First-principles data

Q: What does r2SCAN give for BaBi4CaMg4 in Cmme, no. 67?
A: The reciprocal of the direction-averaged inverse hole effective mass is 0.274 m_0.

Q: What does r2SCAN give for chalcopyrite BeGeN2?
A: The reciprocal of the direction-averaged inverse hole effective mass is 0.524 m_0, the Hill shear modulus is 153.4 GPa, the Young's modulus (Voigt–Reuss–Hill average) is 369.2 GPa, the C11 is 333.4 GPa and the C12 is 140.2 GPa.

Q: What does TASK give for C8O4Se2 in Pca21, no. 29?
A: The reciprocal of the direction-averaged inverse hole effective mass is 1.849 m_0.

Task: estimate the LDA result for Ga4AlP5 in R3m (+2.4% biaxial strain in the (0001) plane).
Answer: reciprocal of the direction-averaged inverse hole effective mass 0.207 m_0

Q: What does rVV10 give for C8H8N18O8 in P-1, no. 2 (+2% (001) biaxial strain)?
A: The reciprocal of the direction-averaged inverse hole effective mass is 5.242 m_0, the total energy per atom referenced to zero strain is 0.892 meV per atom and the average in-plane stress (σxx + σyy)/2 (tensile > 0) is 0.663 GPa.

Task: estimate the mBJ result for CaO6PbTi2 in Amm2, no. 38 (remark: doubtful).
Answer: reciprocal of the direction-averaged inverse hole effective mass 1.108 m_0

Q: What does HSE06+D3 give for C6H12Se2 in P-1, no. 2 (remark: doubtful)?
A: The reciprocal of the direction-averaged inverse hole effective mass is 4.538 m_0.

Q: What does optB88-vdW give for F2O9Pb2Ti4 in C2/m, no. 12?
A: The reciprocal of the direction-averaged inverse hole effective mass is 2.147 m_0.

Task: estimate the HSE06+D3 result for F6H8N2Ti in P-3m1, no. 164 (remark: doubtful).
Answer: reciprocal of the direction-averaged inverse hole effective mass 5.281 m_0

Task: estimate the mTASK result for AlGaS2Se in Cmc21 (-0.8% biaxial strain in the (010) plane).
Answer: reciprocal of the direction-averaged inverse hole effective mass 1.177 m_0

Q: What does r²SCAN+rVV10 give for Bi2SSe2 in R3m, no. 160?
A: The reciprocal of the direction-averaged inverse hole effective mass is 0.489 m_0, the Hill shear modulus is 21.13 GPa, the Young's modulus (Voigt–Reuss–Hill average) is 52.81 GPa and the Poisson's ratio νH in the Hill approximation is 0.249.

Task: estimate the r2SCAN result for InSbTeZn in R3m, no. 160 (at the lattice parameters of ZnInAsTe).
Answer: reciprocal of the direction-averaged inverse hole effective mass 0.158 m_0